DFT results

1. D019 La3Al, (0001) face, terminated by La3Al over La3Al: r2SCAN isotropic part of the surface stress tensor (positive for tension) 1.1 N/m
2. Sc3AsP2 in P-3m1, (0001) surface, ending in half a plane of As over Sc: r2SCAN isotropic part of the surface stress tensor (positive for tension) 0.1 N/m
3. TmCoSn in Pnma, (101) surface, ending in TmSn over Tm: r2SCAN isotropic part of the surface stress tensor (positive for tension) 1.0 N/m
4. YSi in Pnma, (001) surface, ending in YSi over YSi: r2SCAN isotropic part of the surface stress tensor (positive for tension) 0.3 N/m
5. O5 Sb2 V1 in Pnma, (011) face, terminated by O over Sb, O and VO: r²SCAN+U isotropic part of the surface stress tensor (positive for tension) 0.1 N/m
6. Sc3Co2Si4 in C2/m, (100) surface, ending in half a plane of Sc over Si: r2SCAN isotropic part of the surface stress tensor (positive for tension) 1.1 N/m
7. SmPdP in P63/mmc, (10-10) surface, ending in half a plane of Sm over PdP: r2SCAN isotropic part of the surface stress tensor (positive for tension) -0.5 N/m
8. Ba1 O11 Ta2 V2 in R-3m, (10-14) face, terminated by half a layer of Ta2O6 over V: r2SCAN isotropic part of the surface stress tensor (positive for tension) -0.6 N/m
9. MnCN2 in R-3m, (11-20) surface, ending in MnCN2 over MnCN2: r2SCAN isotropic part of the surface stress tensor (positive for tension) 0.6 N/m
10. Ag2 Si1 Sn1 Te4 in Fmm2, (110) face, terminated by Te over Te and Ag2SnSi: r²SCAN+rVV10 isotropic part of the surface stress tensor (positive for tension) 0.3 N/m
11. Ag1 La1 O8 W2 in C2/m, (11-1) face, terminated by O over O: r2SCAN isotropic part of the surface stress tensor (positive for tension) 1.0 N/m
12. Tl3 Y5 in P63/mcm, (10-11) face, terminated by Y over YTl: r2SCAN isotropic part of the surface stress tensor (positive for tension) 0.3 N/m
13. Y6Ag5Au in Cmmm, (010) surface, ending in Ag over Y2Ag: r2SCAN isotropic part of the surface stress tensor (positive for tension) 1.0 N/m
14. BaTi2As2O in P4/mmm, (100) surface, ending in half a plane of TiAs2 over BaTiO: r2SCAN isotropic part of the surface stress tensor (positive for tension) 0.7 N/m
15. Cu2MnSiSe4 in Pmn21, (110) surface, ending in MnSe over CuSe: r2SCAN isotropic part of the surface stress tensor (positive for tension) -0.4 N/m
16. Pt2Si in P-62m, (10-10) surface, ending in Pt over Si: r2SCAN isotropic part of the surface stress tensor (positive for tension) 2.4 N/m
17. Hf1 Sb2 Sr1 in R-3m, (10-11) face, terminated by half a layer of Sr over Sb: r²SCAN+rVV10 isotropic part of the surface stress tensor (positive for tension) 0.6 N/m
18. Mg in I4/mmm, (110) face, terminated by Mg over Mg: r2SCAN isotropic part of the surface stress tensor (positive for tension) 1.0 N/m
19. B2 TaW, (111) face, terminated by half a layer of W over Ta: r2SCAN isotropic part of the surface stress tensor (positive for tension) 2.5 N/m
20. Bi6ZrO12 in R-3, (01-12) surface, ending in Bi over 2 O: r2SCAN isotropic part of the surface stress tensor (positive for tension) 0.4 N/m
21. Ge3 Mn5 in P63/mcm, (10-12) face, terminated by Ge over Mn: r2SCAN isotropic part of the surface stress tensor (positive for tension) 0.2 N/m
22. Sc5ZrIn6 in Immm, (001) surface, ending in Sc2In2 over ScZrIn2: r2SCAN isotropic part of the surface stress tensor (positive for tension) 2.1 N/m
23. Cu2MgGeSe4 in I-42m, (001) surface, ending in half a plane of Cu over 2 Se: r2SCAN isotropic part of the surface stress tensor (positive for tension) 0.1 N/m
24. Fe4 Nb1 Ru1 in F-43m, (110) face, terminated by half a layer of Fe over NbFe2Ru: r2SCAN isotropic part of the surface stress tensor (positive for tension) 2.5 N/m